Formula  Symmetry  Functional  Lattice constant a [Å]  Unit cell dimension b [Å]  Lattice constant c [Å]  ρ<sub>calc</sub> [g/cc]  avg. NN distance r<sub>NN</sub> [Å]
GeO<sub>4</sub>Sn  #31  PBEsol  3.066  9.233  4.575  6.548  1.941